First-principles data

crystal & symmetry & method & CIELAB lightness L* & color coordinate a* & color parameter b* & CIELAB chroma \\
\hline
Sc6Ag2CO & Fm-3m, No. 225 & r²SCAN & 73 & -6 & 2 & 6 \\
Sc2Mg2Ag3Zn & P-4m2, No. 115 & r²SCAN & 75 & 4 & 8 & 9 \\
Ni4Al3Ge & R3, No. 146 & r²SCAN & 77 & 2 & 0.00 & 2 \\
CaPt2Ga & R-3m, No. 166 & r²SCAN & 80 & 2 & 4 & 4 \\
Sc5Ag & P4/mmm, No. 123 & r²SCAN & 76 & -2 & 3 & 4 \\
LiRuO4 & Cmcm, No. 63 & r²SCAN & 52 & 2 & -9 & 9 \\
La2CuGa & P4/mmm, No. 123 & r²SCAN & 82 & -1 & 2 & 2 \\
Ba2GeSi2 & C2/m, No. 12 & r²SCAN & 69 & 4 & -2 & 4 \\
Sc6Sn2As & P-62m & r²SCAN & 73 & 1 & 5 & 5 \\
Sc4CPS2 & P2/m & r²SCAN & 67 & -2 & 0.00 & 2 \\
YNi6P4 & P-6m2, No. 187 & r²SCAN & 71 & 1 & 2 & 2 \\
TiVW6 & P4/mmm & r²SCAN & 79 & 1 & 2 & 3 \\